First-principles data

Formula & Symmetry & Case & Functional & Remark & Direction-averaged hole mass m$_h$ (harmonic mean) [m_0] & measured \\
\hline
tetragonal MgPb$_4$S$_3$Se$_2$ & I4mm & applied [100]–[001] shear of +4.5% & DFT (PBEsol) & doubtful & 0.239 & - \\
beta-tetrathiafulvalene (C$_6$H$_4$S$_4$) & - & external pressure of 4.5 GPa & SCAN & - & 1.613 & - \\
monoclinic Te & C2/c & - & r2SCAN+D3(BJ) & - & 0.696 & Te (P3121): hole mass 0.19 m_e \\
C6H3Cl3 & C2/c & at 4 GPa & TASK & - & 1.501 & - \\